Computed values

Zr2SbAs (R3m) was studied in r²SCAN, where its mass density equals 7.03 g cm⁻³, its signed distance to the hull of all other phases (positive above) equals 47 meV per atom, its atomisation energy per atom equals 5.29 eV atom⁻¹ and its DOS at EF equals 0.10 per eV per atom.
Within r2SCAN+rVV10, CaAg2Te2 (Pnma) is found to have a mass density of 6.28 g cm⁻³, a signed distance to the hull of all other phases (positive above) of 114 meV per atom and an atomisation energy per atom of 3.42 eV atom⁻¹.
Fe29InO40 (I-4) was studied in r2SCAN+U, where its mass density equals 5.18 g cm⁻³ and its signed distance to the hull of all other phases (positive above) equals 6 meV per atom.
Mg2SiSe4 (Pnma) was studied in r2SCAN+rVV10, where its mass density equals 4.03 g cm⁻³, its signed distance to the hull of all other phases (positive above) equals -26 meV per atom and its atomisation energy per atom equals 3.84 eV atom⁻¹.
Within r²SCAN, tetragonal ZrTa3C4 (I4/mmm) is found to have a mass density of 12.30 g cm⁻³, a signed distance to the hull of all other phases (positive above) of 17 meV per atom, an atomisation energy per atom of 8.28 eV atom⁻¹ and a DOS at EF of 0.29 per eV per atom.
Sc2Zn2Al (Cmmm) was studied in r²SCAN, where its mass density equals 4.58 g cm⁻³, its signed distance to the hull of all other phases (positive above) equals 28 meV per atom, its atomisation energy per atom equals 3.35 eV atom⁻¹ and its DOS at EF equals 0.69 per eV per atom.
trigonal Pd2AuSn2 (P3m1) was studied in r²SCAN, where its mass density equals 11.02 g cm⁻³, its signed distance to the hull of all other phases (positive above) equals 45 meV per atom, its atomisation energy per atom equals 3.99 eV atom⁻¹ and its DOS at EF equals 0.33 per eV per atom.
Within GGA-PBEsol, Sc8Te (I4/mmm) is found to have a mass density of 3.93 g cm⁻³, a signed distance to the hull of all other phases (positive above) of 92 meV per atom and a DOS at EF of 1.45 per eV per atom.
Within r²SCAN, monoclinic Ca2Zn2As3 (C2/m) is found to have a mass density of 4.77 g cm⁻³, a signed distance to the hull of all other phases (positive above) of 8 meV per atom and an atomisation energy per atom of 3.18 eV atom⁻¹.
Within r²SCAN, cubic CaTiO3 (Pm-3m) is found to have a mass density of 3.95 g cm⁻³, a signed distance to the hull of all other phases (positive above) of 66 meV per atom and an atomisation energy per atom of 6.43 eV atom⁻¹. When CaTiO3 (Pnma) is measured, the density is 4.1 g/cm³ (293 K).
tetragonal Ga2GeSe (I-42d) was studied in r²SCAN, where its mass density equals 5.09 g cm⁻³, its signed distance to the hull of all other phases (positive above) equals -6 meV per atom and its atomisation energy per atom equals 3.37 eV atom⁻¹.
Within r2SCAN+rVV10, cubic SrNb2O6 (Fm-3m) is found to have a mass density of 4.98 g cm⁻³, a signed distance to the hull of all other phases (positive above) of 90 meV per atom and an atomisation energy per atom of 6.71 eV atom⁻¹. As measured, SrNb2O6 (monoclinic, P21/c) has a density of 5.11 g/cm³ (298 K).
hexagonal AuAlS2 (P6_3/mmc) was studied in r2SCAN+rVV10, where its mass density equals 6.25 g cm⁻³, its signed distance to the hull of all other phases (positive above) equals -38 meV per atom and its atomisation energy per atom equals 4.28 eV atom⁻¹.
tetragonal Lu4GeSe3 (I4/mmm) was studied in r2SCAN+rVV10, where its mass density equals 9.42 g cm⁻³, its signed distance to the hull of all other phases (positive above) equals -10 meV per atom, its atomisation energy per atom equals 5.54 eV atom⁻¹ and its DOS at EF equals 0.30 per eV per atom.
Within r2SCAN+rVV10, tetragonal Cs3Mg2Cl7 (I4/mmm) is found to have a mass density of 3.37 g cm⁻³, a signed distance to the hull of all other phases (positive above) of 5 meV per atom and an atomisation energy per atom of 3.61 eV atom⁻¹.
Within r²SCAN, Li2CdIn (F-43m) is found to have a mass density of 5.28 g cm⁻³, a signed distance to the hull of all other phases (positive above) of -9 meV per atom, an atomisation energy per atom of 2.00 eV atom⁻¹ and a DOS at EF of 0.25 per eV per atom.